First-principles data

EAM (force field) run on AlCo3 (P-6m2) (remark: doubtful: it relaxed to a cell whose proportions differ from the given one's by over 8%) finished: volume = 12.3 Å³ per atom
r2SCAN run on Pd2ScY (Immm) finished: density of states within about 0.4 eV of the Fermi level = 0.628 states/eV per atom
r2SCAN run on SnCaTeO6 (P312) finished: theoretical band gap = 3.42 eV
r²SCAN+SOC run on CuAg2Au5 (C2/m), neutral Ag antisite on the Au site (AgAu) (next to 8 Au and 4 Cu), 32-atom supercell, elemental reference states (remark: doubtful: it includes the strain energy of another functional's geometry) finished: formation energy = -0.02 eV
HSE06 run on CsCl-type InRh, Pb dopant on an In site (PbIn), substituted fraction x = 1/16 finished: density of states within about 0.4 eV of the Fermi level = 0.453 states/eV per atom
LDA run on Sc5Si2Te2, (001)-cut slab, thickness: approx. 11 Å, indexing: ordered cell finished: work function = 3.06 eV
r2SCAN run on NbCrCN (P4/mmm), neutral Cr antisite on the Nb site (CrNb), periodic cell with 32 atoms finished: density of states within about 0.4 eV of the Fermi level = 0.324 states/eV per atom, spin polarisation near the Fermi level = -1.94 %, net spin moment of the cell = 2.033 μB, largest spin moment on one atom = 2.793 μB
r²SCAN+D3(BJ)+SOC run on W2Ta2S7Te (P3m1) finished: density of states within about 0.4 eV of the Fermi level = 0.336 states/eV per atom
r²SCAN+SOC run on La4CaN4(001) slab (I4/m), 7.9 Å thick finished: density of states within about 0.2 eV of the Fermi level = 0.547 states/eV per atom
r2SCAN run on Zn6Ni4SrBa (Amm2) finished: density of states within about 0.4 eV of the Fermi level = 0.532 states/eV per atom, energy of mixing from SrNi2Zn3 and BaNi2Zn3 in the Cmcm structure = 5.072 meV/atom
PBEsol run on BiSnAg (F-43m) finished: formation energy = 0.03 eV per atom
PET-OMat-S (machine-learned potential) run on FeRuMgP2 (I-4m2), Pt dopant on a Ru site (PtRu), substituted fraction x = 1/5 finished: substitution energy = 0.65 eV